KLi$_2$As (Fm-3m, No. 225), gap: HSE06, wavelength: 589, thickness: 500
functional: PBE with independent particles and HSE06's gap, at 589 nm
589 nm refractive index: 3.06
589 nm birefringence: 0.000